DFT results

DD-RSH-CAM predicts that a C-for-N substitution (C_N) in SrMg3TiN4 [I4_1/a] (frac. coords [0.08, 0.08, 0.69], Wyckoff symbol 16f) has an ε(+/0) − E_v of 1.08 eV, an E_c − ε(+/0) of 2.99 eV, an ε(0/-) − E_v of 1.82 eV and an E_c − ε(0/-) of 2.25 eV.